First-principles data

- bare TiN(100) vs. amorphous SiO2 (4.1 OH nm⁻²), initial uptake of HfCl4 after the inhibitor aniline (100 Pa; a layer with a one-molecule gap in each cell wherever it stays), precursor at 10 Pa: transition-state theory on optB88-vdW//r²SCAN+rVV10 (no better than guessing on published processes) (remark: r2SCAN+rVV10 missed its lab check on sticking probabilities; first steps on ideal surfaces, not a film's selectivity; one patch of a glass that a learned potential made; the slab has a lower form; this approach missed its lab check on selectivity; uptake on TiN(100) is rough) decimal log of the ratio of uptake rates on TiN(100) and on SiO2 at 150 °C -1.8, decimal log of the ratio of uptake rates on TiN(100) and on SiO2 at 250 °C -2.2, decimal log of the ratio of uptake rates on TiN(100) and on SiO2 at 350 °C -2.3